DFT results

Sr4Mn3O10 (Cmce) by r²SCAN+U (remark: the crystal is unstable) → energy to give off O2 3.86 eV per molecule
ZrSnO4 (P2/c) by r2SCAN (remark: the crystal is unstable) → energy to give off O2 5.37 eV per molecule
Na2MgMnO4 (P2/c) by r²SCAN+U → energy to give off O2 5.78 eV per molecule, mass that the first step gives off as O2 4.2 %
alpha-Bi2O3 by r2SCAN → energy to give off O2 4.28 eV per molecule, mass that the first step gives off as O2 10.3 %